When YBi2ReO8 (yttrium bismuth rhenium oxide) (#2) is calculated with G0W0 from r2SCAN, the theoretical band gap by G0W0 is 3.83 eV.
We ran RPBE on Os(0001) with a lattice strain of +2% (270 °C, 10000 Pa) (remark: counted from water less hydrogen) and found that its energy of adsorbed O is -0.20 eV.
We ran r2SCAN on RbHo3Al10C10 (rubidium holmium aluminum carbide) (#164) and found that its energy of formation is -0.4 eV per atom.
When ordered CuI0.5Cl0.5 (#122) is calculated with r2SCAN+rVV10, the theoretical least direct gap is 1.35 eV.
When θ-CuGa2 (P4/mmm) is calculated with r2SCAN, the theoretical band gap is 0.0 eV.
When ferroelastic Pb3(PO4)2 is calculated with r2SCAN, the mean electron mass is 0.91 electron masses.
When GaN: GaN with 2 N added, in charge state +1, structure a12789 is calculated with our DFT code (PBEsol), the energy from the start is -0.29 eV.
When SrBe3O4 (strontium beryllium oxide) (#190) is calculated with r2SCAN, the net moment is 0.0 μB per atom.
When a (100) slab of Tb3TlC (terbium thallium carbide) (#221) is calculated with RPBE, the adsorption energy of H by RPBE is -0.76 eV, the adsorption energy of N by RPBE is -1.49 eV and the adsorption energy of H less that of N by RPBE is 0.73 eV.
We ran VASP (PBE, initial state) on HO–Si(O)–O–Si–CH3 dimers and found that its Si 2p shift of the left atom is 0.76 eV and its Si 2p shift of the right atom is 0.36 eV.
When a (0001) slab of BaPdHg intermetallic (#194) is calculated with r2SCAN, the work function is 1.8 eV.
When CsTl2I3 (cesium thallium iodide) (#71) is calculated with r2SCAN+rVV10, the energy of formation is -1.0 eV per atom.
We ran r2SCAN on IrPS (P21/c) and found that its net moment is 0.0 μB per atom.
We ran NEVPT2 on Cs6LaSc(AsO4)4 (#13) and found that its energy of Cr³⁺'s ⁴T2 band is 1.49 eV and its energy of Cr³⁺'s ⁴T1(F) band is 2.38 eV.
We ran HSE06+D3 on KLiO (P4/nmm) and found that its net moment is 0.0 μB per atom.
We ran r2SCAN+U ΔSCF estimate on KBr (potassium bromide) (#131) and found that its estimated depth of Eu²⁺'s 5d level below the conduction band is 2.01 eV.